Computed values

compound  case  functional  isotropic ¹³C hyperfine coupling constant [MHz]  dipolar part of the ¹³C hyperfine interaction, (A∥ − A_iso)/2 [MHz]  net unpaired spin inside the atomic Voronoi polyhedron [electrons]
4H-carborundum  Cr replacing Si, 4H polytype, charge 0, spin 1, on the quasi-cubic site of Si, about C3v symmetry, nucleus: C with 4 Si at 1.88 to 1.89 Å, 3.64 Å from the atom with the most spin, mean of 6 alike  PBEsol on HSE06 geometries  0.32  0.45  0.001